Simulation summary

r2SCAN+rVV10 run on α-cristobalite SiO2(101) featuring 4.9 non-geminal silanols per nm², after Cl-for-OH exchange of 1.2 per nm², reaction OH(surface) + 1/2 Cl2(g) → Cl(surface) + 1/2 O2(g) + 1/2 H2(g), 1.63 nm² cell (remark: not checked against measurements) finished: ΔE_r averaged over coverage from 0 to this value = 1.71 eV